Simulation summary

LAK on r2SCAN geometries gives the F-43m InSb host with germanium incorporated at 3.12% of the indium lattice positions (4.5×10²⁰ cm⁻³) (neutral dopants in a periodic supercell, lattice constants fixed at the undoped r2SCAN+rVV10 values, without SOC) (remark: not checked against measurements) an E_V(doped) − E_V(undoped) with the host cores aligned of -0.031 eV, a remaining spectral weight at the top of the valence band of 99 %, a germanium character of the valence band edge of 0.3 %, a doping-induced conduction band edge shift (aligned at the host cores) of -0.252 eV, a CBM spectral weight of 73 % and a CBM weight on Ge of 6.4 %.
r2SCAN ΔSCF on r2SCAN+rVV10 geometries gives a C atom (bonded to 3 H and Hf, and to Hf of the surface) of intact adsorbed HfCp2Me2 on hydroxylated (-111) face of monoclinic-phase HfO2 bearing 2.3 terminal and 2.3 bridging OH groups per square nanometer (θ = 0.76 nm⁻²) (remark: its lab check passed, but had no case like this) a binding energy E_b of the carbon 1s level with respect to the vacuum level of the surface without adsorbates (calibrated to one measured line) of 288.59 eV.